We ran MACE-MPA-0 (machine-learned potential) on BiVN2F2 (Cmmm) (+2.25% shear strain between [001] and [100]) and found that its ΔE vs. the undeformed cell is 1.493 meV/atom and its stress in shear is 1.464 GPa.

When Fe3C (Pnma) (-2.4% biaxial strain in the (001) plane, other dimensions held) is calculated with PET-OMat-S (machine-learned potential), the ΔE vs. the undeformed cell is 12.66 meV/atom and the mean biaxial stress (tension positive) is -8.691 GPa.

When Ge2N4Si (Cc, monoclinic) (biaxially strained by +1.2% in the (001) plane) is calculated with PBEsol, the ΔE vs. the undeformed cell is 4.241 meV/atom and the mean biaxial stress (tension positive) is 5.285 GPa.

We ran Tersoff (force field) on ordered Ge0.2Si0.8 (R3m, rhombohedral) (+2% (10-10) biaxial strain, out-of-plane dimension fixed) and found that its ΔE vs. the undeformed cell is 11.07 meV/atom and its mean biaxial stress (tension positive) is 4.147 GPa.

We ran WC on zinc-blende cadmium telluride (biaxially strained by -2.4% in the (001) plane) and found that its ΔE vs. the undeformed cell is 5.321 meV/atom and its mean biaxial stress (tension positive) is -1.054 GPa.

We ran PET-OMat-S (machine-learned potential) on ordered Cd0.5Mg1.5SnO4 (Imm2, orthorhombic) (+2.25% shear deformation between [010] and [100]) and found that its ΔE vs. the undeformed cell is 0.771 meV/atom and its stress in shear is 0.852 GPa.

When BiGaO4 (P3_121, trigonal) (+3% (0001) biaxial strain, out-of-plane dimension fixed) is calculated with PBE, the ΔE vs. the undeformed cell is 2.478 meV/atom and the mean biaxial stress (tension positive) is 1.069 GPa.

When S4Se2Zr3 (P-1, triclinic) (biaxially strained by +1% in the (001) plane) is calculated with CHGNet 0.3.0+D3(BJ) (machine-learned potential), the ΔE vs. the undeformed cell is 1.169 meV/atom and the mean biaxial stress (tension positive) is 0.856 GPa.

When D022 tantalum trialuminide (uniaxial strain ∥ [110]: -1%) is calculated with EAM (force field), the ΔE vs. the undeformed cell is 0.762 meV/atom and the tension-positive uniaxial stress is -1.486 GPa.

When Se (Pm-3m) (+1.2% biaxial strain in the (001) plane) is calculated with PBE (remark: doubtful), the ΔE vs. the undeformed cell is 3.476 meV/atom.

When AgGeLiS3 (P2_1, monoclinic) (+2% (001) biaxial strain, out-of-plane dimension fixed) is calculated with PBE, the ΔE vs. the undeformed cell is 4.693 meV/atom and the mean biaxial stress (tension positive) is 1.660 GPa.

We ran Tersoff (force field) on ordered Ge0.9Si0.1 (R3m, rhombohedral) (biaxially strained by +1.2% in the (0001) plane) and found that its ΔE vs. the undeformed cell is 3.674 meV/atom and its mean biaxial stress (tension positive) is 2.153 GPa.